crystal	system	theory	kinetic energy of the SiCl2 centre-of-mass motion normal to the surface after 401.81 fs [eV]	kinetic energy of the SiCl2 centre-of-mass motion normal to the surface after 489.25 fs [eV]	kinetic energy of the SiCl2 centre-of-mass motion normal to the surface after 572.72 fs [eV]
initially bare Si(100), with buckled dimers (p(2×2)), then modified (added Cl: 8.5 per nm²)	recoil ejection of SiCl2 from the surface, kick along the outward normal to the group SiCl2 as a whole, which has 2 Si-Si bonds to the surface and whose Si lies 3.57 Å below the highest atom, 1.18 nm² cell at 0 K, one trajectory after a recoil of 6.226 eV	r²SCAN molecular dynamics	0.17	0.17	0.18